Calculated properties

InGa2Al3As2P4 [P1]
functional: HSE06
calculated energy band gap: 2.06 eV